formula  space group  system  method  N(E) within ~0.2 eV of E_F [states/eV per atom]
La2Ru2GeSi  #99  at 8 GPa  GGA-PBEsol  0.756